Computed values

tetragonal Hg$_{4}$SnSe$_{5}$ (space group I4/mmm, #139)
functional: WC+SOC
computed band gap: 0.00 eV